Task: estimate the r2SCAN, at 300 K with vibrations result for Lu2H2TeSe [P3m1].
Answer: phonon-corrected volume V at room temperature from the r2SCAN meta-GGA 17.26 Å³/atom

Q: What does r2SCAN linear response give for BaCoS2 [Cmcm] (transition: Néel)?
A: The θCW (linear response) is -603 K, the magnon band width W_mag (linear-response method) is 121 meV and the spin-wave speed c from linear-response exchange parameters is 56.3 km s⁻¹.

Q: What does r2SCAN+rVV10 give for CoH3AsO6 [P21] (remark: the magnetic order is undecided)?
A: The site magnetic moment (max.) is 0.65 μB, the Js is 0.00 T and the E(lowest non-FM order) − E(FM) is 0.0 meV per magnetic atom.

Task: estimate the r2SCAN result for Mn6Co6BP5 [P-62m] (remark: the magnetic order is undecided).
Answer: site magnetic moment (max.) 3.14 μB, Js 1.28 T, abs((N_↑ − N_↓)/(N_↑ + N_↓)) at EF 54 % and E(lowest non-FM order) − E(FM) 1 meV per magnetic atom

Q: What does HSE06 give for strontium nitride iodide [R-3m]?
A: The calculated Eg^dir is 2.88 eV.

Q: What does r2SCAN+rVV10 give for CdPbPo2 [P3m1]?
A: The formation energy per atom is -0.3 eV atom⁻¹.

Q: What does PBE give for Mg2Pt2Sn [P-3m1]?
A: The formation energy per atom is -0.7 eV atom⁻¹.

Task: estimate the HSE06 result for CdB2O4 [C2/c].
Answer: calculated electronic band gap 5.2 eV

Task: estimate the r2SCAN+U result for MnPtF6 [Fm-3m].
Answer: site magnetic moment (max.) 4.12 μB, Js 0.00 T and E(lowest non-FM order) − E(FM) -21.1 meV per magnetic atom

Q: What does r2SCAN give for Li2AuCl3 [R-3m]?
A: The ρ_calc is 4.44 g cm⁻³ and the E_coh is 3.22 eV atom⁻¹.

Q: What does HSE06 give for lithium fluorosilicate [P312]?
A: The calculated electronic band gap is 10.8 eV.

Task: estimate the r2SCAN+rVV10 result for Co3ZrTa2Te4 [P3m1].
Answer: formation energy per atom -0.5 eV atom⁻¹

Task: estimate the r2SCAN+D3 result for LaAl3C3 [P63/mmc].
Answer: ρ_calc 4.56 g cm⁻³, signed distance to the hull of all other phases (positive above) 25 meV atom⁻¹ and density of states at the Fermi energy 0.062 per eV per atom

Q: What does PBE give for SmNi3Sn2 [P-62m]?
A: The ρ_calc is 8.65 g cm⁻³, the signed distance to the hull of all other phases (positive above) is 4 meV atom⁻¹ and the density of states at the Fermi energy is 0.65 per eV per atom.

Task: estimate the r2SCANh result for NaAg3TiS4 [P-43m].
Answer: magnetization M 0.0 μB/atom

Q: What does PBE give for RbAuTe [Cmcm]?
A: The calculated electronic band gap is 1.8 eV.